Simulation summary

According to DFT (r2SCAN), YGa2Ge2 [P-3m1] (on the lattice of YAl2Ge2) has a ρph(300 K) in the ab plane of 31.31 μΩ cm, a phonon-induced electrical resistivity in the c direction at 300 K of 73.60 μΩ cm, a total EPC strength λ of 0.679 and a 300 K electron mean free path of 5.082 nm.
At the DFT (r2SCAN) level, rhombohedral Ti3VC2N2 [R-3m] shows a unit cell dimension a of 3.002 Å, a c of 29.41 Å, a D_calc of 5.351 g/cc and an average nearest-neighbor distance ⟨dNN⟩ of 2.111 Å.
At the DFT-PBEsol level, tetragonal FeCo2Pt [P4/mmm] shows a formation energy from the elements of -0.08 eV/atom.
According to DFT-PBEsol, cubic BaZrF6 [Fm-3m] has a lowest zone-center optical phonon frequency (negative if imaginary) of 26.08 cm^-1, an average electronic part of the relative permittivity of 1.915, a static refractive index n(0) averaged over directions of 1.384 and a birefringence n∥ − n⊥ relative to the optic axis of 0.000.
At the hybrid DFT (HSE06) level, tetragonal Ga7As5Sb2 [I-4m2] (cell parameters taken from Al7As5Sb2) shows a calculated minimum direct band gap of 0.803 eV.
According to DFT-PBEsol, orthorhombic PdAuAgIn [Pmmm] has a formation energy from the elements of -0.28 eV/atom.
According to DFT (r2SCAN), rhombohedral ZrTi4VN6 [R3] has a D_calc of 5.916 g/cc, an average nearest-neighbor distance ⟨dNN⟩ of 2.098 Å, a unit cell dimension a of 5.108 Å, a c of 15.56 Å and an average distance from the Ti site to its 6 nearest neighbors of 2.132 Å.
At the DFT (r2SCAN) level, orthorhombic ordered Zr0.5Ti0.5TaMo3 [Amm2] shows a formation energy from the elements of -0.02 eV/atom.
According to r2SCAN+SOC, cubic WIr3 [Pm-3m] has a DOS near EF (about ±0.2 eV) of 0.650 states/eV per atom.
According to DFT-PBEsol, tetragonal KGaSnS4 [I-4] ((001) plane strained biaxially by -1.5%) has a lowest zone-center optical phonon frequency (negative if imaginary) of 64.46 cm^-1, an average electronic part of the relative permittivity of 4.912, a static refractive index n(0) averaged over directions of 2.216 and a birefringence n∥ − n⊥ relative to the optic axis of -0.039.
At the DFT (r2SCAN) level, hexagonal La2PtPdP2 [P-6m2] ((0001) plane strained biaxially by -2%) (remark: without LO-TO splitting) shows a top zone-centre optical mode of 305 cm^-1.
According to GW (G0W0 from r2SCAN), AlAs has a calculated band gap of 2.24 eV. Experiment gives it a band gap of 2.13 eV (zincblende, 300 K).